Task: estimate the LAK on r²SCAN geometries result for a Ga atom (bonded to 4 O; 3.78 Å from the defect) at an O vacancy (charge +2; the missing O was bonded to 2 Ga and 1 Zn; nearest metals Ga at 2.1 Å, Zn at 2.1 Å, Ga at 2.5 Å, Zn at 2.8 Å and Ga at 3.1 Å) in amorphous gallium zinc oxide with an atomic Ga:Zn ratio of 2:1 (remark: such values missed their lab check; a learned potential made the glass; includes a lasting rearrangement of the glass).
Answer: quadrupole interaction constant C_Q of the ⁷¹Ga nucleus 9.9 MHz

Q: What does r²SCAN give for a freestanding 1.25 nm thick membrane with (101) surface orientation, made of orthorhombic IrSi (Pnma) (atomic layers: 18, termination: Ir on Si (both faces), unrelaxed first interlayer spacing: 0.21 Å, temperature: 300 K, current direction: [010]) (remark: not checked against measurements; magnetic here, unlike the bulk, perhaps spuriously; functionals differ widely on its moments)?
A: The conductance per unit width in the ballistic limit is 9.52 G₀/nm, the ballistic electrical conductance divided by cross-section area is 0.591 ×10¹⁵ S/m², the ballistic conductance per unit area relative to bulk is 0.869, the σ/σ_bulk in the constant relaxation time approximation with τ = τ_bulk is 0.695 and the ratio of majority-spin to total ballistic conductance is 53 %.

Task: estimate the HSE result for Re on Si's site in 4H-SiC (P63mc) (in its lowest form at each charge) (remark: its two charges lie on unlike sites or axes; not checked against measurements).
Answer: E(0/+1) - E_VBM 1.94 eV, ∂(ε(+1/0) − E_VBM)/∂P 4 meV/GPa and ∂(E_CBM − ε(+1/0))/∂P -2 meV/GPa

Q: What does HSE give for V_Ge near the SiO2/Ge(001) interface (0.8 Å into the Ge from interface 1, at a site bonded to 2 Ge + 2 O, Fermi level at the VBM of Ge, against Ge) (remark: one site in one model; includes a wider rearrangement of the stack; the carrier is trapped on other atoms nearby; not converged with the cell's size; not checked against measurements)?
A: The formation energy of the defect with charge q = -1 is 2.67 eV.

Task: estimate the r²SCAN result for V_N-mediated S_N diffusion in theta-TaN (path: the lowest for long-range travel within one plane) (remark: a rival form or path lies close; not checked against measurements).
Answer: ΔVm (> 0 if the migration barrier rises under compression) 2.5 Å³, dE_m/dε for in-plane biaxial strain, (001) plane (ε > 0 in tension) -64 meV/%, minimum strain derivative of the migration barrier over orientations, uniaxial stress along [100] (tensile strain positive) -60 meV/% and max. dE_m/dε over orientations (uniaxial stress ∥ [100], tensile ε > 0) 52 meV/%

Task: estimate the LAK on r²SCAN geometries result for an O atom (bonded to 3 In and 1 Ga; 2.99 Å from the defect) at interstitial H (charge +1; as a hydroxyl; nearest metals Ga at 2.5 Å, In at 2.6 Å, In at 2.9 Å, Ga at 3.1 Å and Ga at 3.2 Å) in amorphous indium gallium oxide with an atomic In:Ga ratio of 1:1 (remark: such values missed their lab check; a learned potential made the glass).
Answer: C_Q (e²qQ/h) of ¹⁷O -2.29 MHz

Q: What does r²SCAN+rVV10 on rev-vdW-DF2 geometries give for an ordered monolayer of the sulfonic acid C18H38O3S (R-SO3H → RSO3* + H*, R = octadecyl, H* on a surface anion) on bare tetragonal SrTiO3(001), TiO2-ended (3-molecule cell, 4.95 molecules/nm²) (remark: this kind of calculation missed its lab check; such changes were mostly too negative)?
A: The surface-dipole contribution to the work function change on coating (vacuum-level step, no band bending) is -0.28 eV.

Task: estimate the rev-vdW-DF2 result for the reaction Cu(P(CH3)3)(acac)* → Cu(acac)* + P(CH3)3* on Al-terminated θ-CuAl2(001) precovered with 2.7 CH3CH(CH2)CH3 per nm² (1.83 nm² cell, acac: acetylacetonate) (remark: the saddle has no imaginary mode on a rigid slab; the surface itself rearranges; the search may have missed a lower arrangement of the layer; further bonds break past the saddle).
Answer: d(Cu–P) at the transition state for the bond being cleaved 2.87 angstrom, Q_ads^TS (Bader, net) -3.15 e and ZPE correction to the forward barrier 0.00 eV

Task: estimate the r²SCAN result for one additional N atom incorporated in an amorphous W36Si14N50 matrix (1.78, 1.95 and 2.42 Å from nearby tungsten atoms, at the highest TS of one cell's lowest-barrier percolating path) (remark: a learned potential made the glass).
Answer: imaginary mode frequency of N, lowest of three, host atoms frozen 71 cm^-1, N local vibrational mode (LVM) frequency (middle of three, fixed host) 415 cm^-1 and vibrational frequency ν_max of N (highest of 3 modes, fixed host) 942 cm^-1

Q: What does r²SCAN on HSE06 geometries give for an Y-for-Hf substitution complexed with an Y-for-Hf substitution in hafnon (HfSiO4) (charge 0, spin 1, about C2h symmetry, nucleus: Si with 4 O at 1.59 to 1.68 Å, 1.68 Å from the atom with the most spin, mean of 2 alike) (remark: the isotropic part lacks core polarization)?
A: The ²⁹Si a_iso is 13.6 MHz and the ²⁹Si anisotropic hyperfine parameter b (with A∥ = a + 2b) is -0.42 MHz.

Q: What does HSE06 on r²SCAN geometries give for a Ga atom (bonded to 4 O at 1.76 to 2.14 Å) in am-Ga2O3 (defect-free, melt-quenched sample 5) (remark: such values missed their lab check; a learned potential made the glass)?
A: The quadrupole interaction constant C_Q of the ⁷¹Ga nucleus is 41.1 MHz.

Q: What does r²SCAN+rVV10 give for a C atom (in C4H10Ga; bonded to 2 H, C and Ga; C-C 1.53 Å, C-Ga 1.97 Å) of the adsorbed product of the step O-H* + GaEt3 → O-GaEt2* + C2H6 on hydroxylated bixbyite In2O3(111), with 3.4 bridging OH per nm² (coverage 0.56 per nm²) (remark: the product may have lower forms)?
A: The shortest C–H bond length is 1.09 angstrom, the longest C-H bond distance is 1.10 angstrom and the z coordinate relative to the highest non-hydrogen atom of the slab without adsorbate is 2.0 angstrom.

Q: What does LAK ΔSCF on r²SCAN geometries give for an O atom (neighbours Ga at 1.86 Å (which has 4 O), Ga at 1.96 Å (4 O), Zn at 2.06 Å (5 O), Ga at 2.13 Å (6 O); 2.61 Å from the defect) at an O vacancy holding one H (charge +1; as H on metal; the missing O was bonded to 3 Ga; nearest metals Ga at 1.8 Å, Ga at 2.1 Å, Ga at 2.9 Å, Ga at 3.1 Å and Ga at 3.7 Å) in amorphous Ga-Zn oxide (Ga:Zn = 5:1) (remark: not checked against measurements; a learned potential made the glass; includes a lasting rearrangement of the glass; without the cell's charged background, about 0.2 eV higher per unit of positive charge)?
A: The O 1s BE shift vs. mean O BE of the defect-free film is 0.44 eV.

Task: estimate the HSE06-D3(BJ) on r²SCAN+rVV10 geometries result for a bilayer of MoSSe (S-Mo-Se from the bottom) on MoSSe (Se-Mo-S from the bottom) in AbA AbA stacking (under a vertical pressure of 1 GPa, sites lettered from the bottom, anions in capitals) (remark: not checked against measurements; sensitive to the layer spacing, which this method didn't relax).
Answer: stacking energy (enthalpy) relative to AbA BcB 161.89 meV per unit cell

Q: What does HSE give for a P-for-Si substitution complexed with a Ga-for-Si substitution in alpha-quartz SiO2 (charge +1, spin 1/2, about C1 symmetry, nucleus: Ga with 4 O at 1.75 to 1.92 Å, part of the defect, 1.92 Å from the atom with the most spin) (remark: HSE06, which gave the structure, may spread the hole too far; the sign means little, as η is near 1)?
A: The ⁶⁹Ga nuclear quadrupole coupling eQV_zz/h is -46.1 MHz and the asymmetry parameter η is 0.93.

Q: What does transition-state theory on r²SCAN+rVV10 with PBEsol's prefactor give for a single Pt adatom at a B step (with a triangular microfacet) of Zr(0001) (remark: this method missed its lab check on barriers; the slab's magnetism may be an artefact)?
A: The step-edge diffusion hop rate per path along the lower side of the step at 25 °C is 1.8e+09 s⁻¹, the step-edge diffusion hop rate per path along the lower side of the step at 100 °C is 6.8e+09 s⁻¹ and the step-edge diffusion hop rate per path along the lower side of the step at 250 °C is 3.1e+10 s⁻¹.

Q: What does r²SCAN give for an O atom (bonded to 2 In and 2 Zn; 2.71 Å from the defect) at an O vacancy holding two H (charge 0; as two H on metals; the missing O was bonded to 4 In; nearest metals In at 1.9 Å, In at 2.1 Å, In at 2.4 Å, In at 2.6 Å and In at 3.4 Å) in amorphous indium zinc oxide with an atomic In:Zn ratio of 2:1 (remark: such values missed their lab check; a learned potential made the glass; the sign means little, as η is near 1)?
A: The C_Q (e²qQ/h) of ¹⁷O is 3.20 MHz and the electric field gradient asymmetry parameter is 0.94.

Q: What does HSE06 on r²SCAN geometries give for S on P's site at the Ga core of the Lomer edge dislocation in GaP (F-43m) (Burgers vector 1/2⟨110⟩, line along ⟨110⟩, glide plane (001), core structure: 5/7 ring, one defect per 15.4 Å of line) (remark: not checked against measurements; the crystal between the cell's cores is strongly sheared)?
A: The stable q (core site, EF − EV = Eg/2) is 1 e and the stable q (bulk site, EF − EV = Eg/2) is 1 e.

Q: What does r²SCAN ΔSCF on r²SCAN+rVV10 geometries give for a surface Si atom (bonded to 3 N, and to Cl of the adsorbate; 0.1 Å below the adsorbate-free surface's top heavy atom) beside the adsorbed product of the step SiCl3* → SiCl2* + Cl* (earlier: Si2Cl6 dissociates at its bond to SiCl3; SiCl3 = trichlorosilyl) on bare β-Si3N4(0001) (coverage 0.67 per nm²) (remark: its lab check passed, but had no case like this; the surface is metastable, as it has a lower form; the product may have lower forms)?
A: The Si 2p3/2 core-level binding energy (CLBE, from the surface's pre-adsorption vacuum level, aligned to one measured peak) is 106.57 eV, the XPS chemical shift of Si 2p3/2 from the substrate component is -0.24 eV, the initial-state Si 2p3/2 chemical shift referenced to the substrate signal is -0.26 eV and the final-state term of ΔEB(Si 2p3/2) relative to the substrate peak is 0.02 eV.

Q: What does transition-state theory on r²SCAN+rVV10 give for a single adatom of Zn at a step of type A (square microfacet) on Os(0001) (remark: this method missed its lab check on barriers)?
A: The terrace hopping rate per path at 25 °C is 3.9e+10 s⁻¹ and the terrace hopping rate per path at 100 °C is 8.5e+10 s⁻¹.

Task: estimate the PBEsol on r²SCAN+rVV10 geometries result for a wurtzite-structured Zn0.67Mg0.33O(0001) thin film with nitrogen-terminated MoN(0001) top and bottom electrodes shorted together (single-domain ordered alloy film of 8 cation planes, less abundant cation in zigzag chains, atomically sharp contacts to NiAs-type MoN strained to the film) (remark: the same calculation in HSE06 missed its lab check; an electrode reconstructed; carriers spilled into the film in r2SCAN+rVV10, so barriers and fields reflect a pinned band edge, not the interface).
Answer: n-type SBH (polarization away from the interface) 1.73 eV, Schottky barrier for electrons ΦBn (P toward the contact) 1.20 eV, p-type Schottky barrier with polarisation pointing away from the interface -0.09 eV and Schottky barrier for holes ΦBp (P toward the contact) 0.43 eV

Q: What does ωB97M-V/SMD//B3LYP-D4 give for the first transition state in the aqueous oxidation of the Ge-Si bond of Ge(OH)2-Si on an edge of a ten-atom cage cut from silicon and capped with H, as on a (100) face, with Si elsewhere (a cluster model of SiGe) by H2O2 (3 further explicit waters, etchant at 1 mol/L, multistep oxidation; at this point: Si-O forms and 2 H transfers)?
A: The Wiberg bond order between the central Ge and the leaving Si is 0.88, the central Ge atomic charge (IAO) is 0.81 e and the q_IAO(leaving Si) is 0.37 e.

Task: estimate the r²SCAN result for a Ti-for-Al substitution complexed with a Si-for-Al substitution in wurtzite AlN (charge +1, C1 symmetry, atom: the defect's Si, with 4 N as neighbours).
Answer: largest eigenvalue of the on-site force-constant matrix (all other atoms held fixed) 33.8 eV/Å², self-force constant along the middle principal axis with the rest of the lattice frozen 31.2 eV/Å² and on-site force constant along the softest direction (all other atoms fixed) 29.7 eV/Å²

Q: What does PBEsol on r²SCAN geometries give for the recoil ejection of Cl from the surface of initially bare Al(111), then modified (added Cl: 3.6 per nm²) (kick along the outward normal to the Cl atom, which has 1 Cl-Al bond to the surface and is outermost, 0.83 nm² cell at 0 K) (remark: the same calculation in r2SCAN missed its lab check on differences between elements' cohesive energies)?
A: The neutral Cl removal energy at frozen geometry is 4.59 eV.

Q: What does DD-PBE0 on HSE06 geometries give for a Ga-for-Al substitution complexed with a C-for-Al substitution in alpha-Al2O3 (R-3c) (charge 0, spin 1/2, about C1 symmetry, nucleus: C with 3 O at 1.38 to 1.39 Å, part of the defect and with the most spin) (remark: this charge is never the stable one)?
A: The A_iso(¹³C) is 380 MHz, the dipolar ¹³C hyperfine coupling constant T (A∥ = a_iso + 2T) is 80.8 MHz and the spin density integrated over the atom's Voronoi cell is 0.679 electrons.

Q: What does r²SCAN+rVV10 give for the reaction O-H* + InMe3 → O-InMe2* + CH4 (first ligand exchange) on GaAs(110) with OH on every surface Ga and H on every surface As, one per atom (1.35 nm² supercell)?
A: The TS distance between the H and C atoms that become bonded is 1.54 angstrom, the TS distance between the In and O atoms that become bonded is 2.26 angstrom, the transition-state interatomic distance of the O–H bond broken in the reaction is 1.12 angstrom, the transition-state interatomic distance of the In–C bond broken in the reaction is 2.52 angstrom and the lower bound on the imaginary frequency of the transition state is 692 cm^-1.

Task: estimate the r²SCAN molecular dynamics result for one impact of a neutral 25 eV Ar atom on TiN(111), with a full layer of O in the places of the next N (incident along the normal, on a line that passes 0.46 Å from O 0.9 Å above the top and 1.34 Å from Ti at the top, slab at 0 K, depths below the host's highest atom, negative above it) (remark: one trajectory, not a mean).
Answer: instantaneous slab kinetic energy (t = 68.5 fs) 7.15 eV, instantaneous slab kinetic energy (t = 93.5 fs) 7.84 eV, instantaneous slab kinetic energy (t = 113.1 fs) 7.57 eV, instantaneous slab kinetic energy (t = 132.7 fs) 11.22 eV, instantaneous slab kinetic energy (t = 151 fs) 9.41 eV and instantaneous slab kinetic energy (t = 169.3 fs) 9.38 eV

Q: What does rev-vdW-DF2 on r²SCAN+rVV10 geometries give for one Br atom on free-standing monolayer h-BN with a Stone-Wales defect (the relaxed defect's two sides differ, and one is called the upper, where it lands from above) (remark: bonds of the sheet break open; new bonds form within the sheet; the atom heals the defect)?
A: The net spin magnetic moment μs is 1 μ_B.

Q: What does rev-vdW-DF2 give for CH3CH2OH* → CH3CHOH* + H* on Rh(111) with 2.5 Me-amd per nm² (1.57 nm² cell, Me-amd: N,N'-dimethylacetamidinate) (remark: not checked against measurements)?
A: The reaction energy at infinite separation of the adsorbed species is -0.02 eV.

Task: estimate the r²SCAN+rVV10 result for the reaction Al-O + H2S → Al-SH + H-O of one molecule with one Al-O bond in LaAlO3 in non-crystalline form (at one 1.73 Å bond of the attacked AlO4 unit, selected for low transition-state energy, the leaving O bound to 2 Al and 1 La at 114° and 138° from the bond) (remark: a learned potential made the glass).
Answer: calculated gamma-point energy gap of the simulation cell before exposure to the molecule 4.14 eV and calculated HOMO–LUMO gap of the reactant-complex cell at Γ 4.19 eV

Task: estimate the rev-vdW-DF2 result for the cyclo[CCCH2CH2CH(O)CCHCH] surface species on iridium (100).
Answer: shortest O-Ir distance (adsorbate O, surface Ir) 2.13 angstrom, shortest C-Ir distance (adsorbate C, surface Ir) 1.98 angstrom, O–C bond length in the adsorbate 1.46 angstrom and d_max(C-C) within the adsorbate 1.56 angstrom

Task: estimate the PBEsol on rescaled r²SCAN geometries result for one additional O atom incorporated in an amorphous Ru50Zr50 matrix (averaged over cells, excluding ZPE) (remark: not checked against measurements; for H in metallic glasses such barriers are mostly above the measured ones; a learned potential made the glass).
Answer: activation energy Qp for permeation from gaseous triplet O2 on a per-atom basis -2.73 eV